| Compound | System | Functional | Remark | ¹¹⁵In quadrupole coupling C_Q (eQV_zz/h) [MHz] | EFG asymmetry parameter η |
|---|---|---|---|---|---|
| underdense amorphous InGaZnO4 of density 4.75 g/cm³ | In atom (neighbours O at 2.08, 2.09, 2.12 and 2.50 Å; H at 1.92 Å; nearest metal Ga at 3.21 Å; 1.92 Å from the defect) at an O vacancy holding one H (charge +1; as H on metal; the missing O was bonded to 3 In; nearest metals In at 2.2 Å, In at 2.2 Å, In at 3.0 Å, Zn at 3.2 Å and In at 3.7 Å) | r2SCAN | such values missed their lab check, which had only other elements; a learned potential made the glass | -187 | 0.77 |